DFT results

formula; space group; case; functional; remark; result
InSe; C2/m; +0.75% biaxial strain in the (100) plane; r2SCAN+D3(BJ); doubtful: it relaxed to a cell whose proportions differ from the given one's by over 8%; "elastic strain energy 0.512 meV per atom; ⟨σ∥⟩ (tension positive) 0.405 GPa"
AuSn2; Pnnm; +4.5% biaxial strain in the (010) plane; DFT-HSE06; doubtful; elastic strain energy 28.30 meV per atom
Sr2CdO3; Imm2; +0.8% biaxial strain in the (001) plane; OFR2; -; "elastic strain energy 1.085 meV per atom; ⟨σ∥⟩ (tension positive) 1.489 GPa"
Ga2AlBSb4; P3m1; -2% biaxial strain in the (0001) plane; MACE-MPA-0 (machine-learned potential); -; "elastic strain energy 7.532 meV per atom; ⟨σ∥⟩ (tension positive) -2.271 GPa"